Calculated properties

rev-vdW-DF2 predicts that Ru(CO)4 adsorbed on Ru(0001) precovered with 5.9 O per nm² (1.02 nm² cell) has a shortest Ru-Ru bond length at the adsorbate/surface interface of 2.58 angstrom, a shortest interfacial C–Ru bond, adsorbate C to surface Ru of 2.09 angstrom, a shortest interfacial O–Ru bond, adsorbate O to surface Ru of 2.38 angstrom, a maximum Ru–C bond distance in the adsorbate of 2.06 angstrom and a maximum C–O bond distance in the adsorbate of 1.21 angstrom.